Computed values

We ran PBE+D3(BJ) on a freestanding sheet of ordered W$_{0.5}$Mo$_{0.5}$Te$_2$ (Cm) (1L) and found that its valence band maximum below the vacuum level is 4.7 eV. When Al$_3$In$_3$Ga$_2$P$_2$As$_6$ (Pm) is calculated with RPBE+D3 (remark: doubtful: it includes the strain energy of another functional's geometry), the formation energy per atom is -0.4 eV/atom. We ran r²SCAN on the (110) surface of zinc-blende InSb (F-43m) (6.9 Å film) and found that its EA is 4.4 eV. Experimentally, it has an electron affinity of 4.59 eV (single crystal, (110) face, photoelectric threshold minus gap). When ordered Al$_{0.25}$Ga$_{0.75}$P (P$\bar{4}$3m) is calculated with GFN1-xTB (tight binding), the ΔE$_{mix}$ vs. F$\bar{4}$3m AlP and F$\bar{4}$3m GaP is -34.49 meV atom⁻¹. We ran HSE06@PBE on the (11$\bar{2}$0) facet of GaAl$_2$AsSb$_2$ (P3m1) (8.6 Å thick film) and found that its theoretical bandgap energy is 1.4 eV. When W$_2$MoTeO$_{12}$ (P1) is calculated with GGA-PBE, the formation energy per atom is -1.7 eV/atom. When WTiO$_4$ (I$\bar{4}$m2) is calculated with GGA-PBEsol, the lattice constant a is 3.903 Å, the unit-cell edge length c is 8.537 Å, the density is 7.550 g/cm3, the nearest-neighbor distance averaged over all atoms is 1.953 Å and the minimum nearest-neighbour distance is 1.952 Å. We ran GGA-PBEsol on hexagonal antiperovskite NaBa$_3$N and found that its formation energy per atom is -0.4 eV/atom.